Zr3Ta3OsSi2 (P-62m) / r²SCAN / V/N 18.3 Å3/atom
TaCrMnC$_{2}$P (P6$_{3}$mc) / r²SCAN / heat of formation -0.38 eV atom⁻¹
MoN (P-43m) / r²SCAN / heat of formation -0.34 eV atom⁻¹ [experiment: MoN (phase not stated): formation enthalpy = -70 kJ/mol]
iron tantalum nitride (FeTa$_{3}$N$_{6}$) (P1) / r²SCAN / highest magnetic moment on any atom 3.38 Bohr magnetons / J$_{s}$ 0.08 T / spin polarization ratio at the Fermi energy (absolute value) 12 %
Fe-Co-Rh compound Fe$_{7}$CoRh$_{6}$ (R-3), (10-10) facet / r²SCAN / surface energy γ 2.34 J m-2
potassium copper fluoride (K$_{3}$Cu$_{2}$F$_{9}$) (R-3c) / r²SCAN / V/N 14.1 Å3/atom
lithium titanium vanadium nitride (LiTi$_{2}$VN$_{4}$) (R-3m) / r²SCAN / V/N 9.4 Å3/atom
AgPtAuO2 (C2/m) / r²SCAN / V/N 14.2 Å3/atom